Computed values

Formula  Space group  Functional  Result
cubic TlUO$_{3}$  #221  r²SCAN  net magnetic moment 0.00 μB/atom
LuOsB4  Pbam  r²SCAN  formation energy -0.63 eV/atom
K2MgSbI  P4/nmm  DD-RSH-CAM with spin-orbit coupling  theoretical band gap 2.20 eV
monoclinic CrBr$_{2}$  #14  r2SCAN+rVV10  net magnetic moment 0.00 μB/atom